Calculated properties

PBEsol on HSE06 geometries gives the La-W pair (La_{Hf}–W_{Hf}) in monoclinic hafnium oxide (charge 0, spin 1/2, about C1 symmetry, nucleus: O with 1 W at 1.93 Å, 1 Hf at 2.09 Å and 1 La at 2.44 Å, 1.93 Å from the atom with the most spin) a ¹⁷O isotropic hyperfine coupling constant of 2.28 MHz, an anisotropic part b of the ¹⁷O hyperfine interaction (A∥ = a_iso + 2b) of -8.59 MHz, a ¹⁷O quadrupole coupling constant of -2.86 MHz and a net unpaired spin inside the atomic Voronoi polyhedron of 0.062 electrons.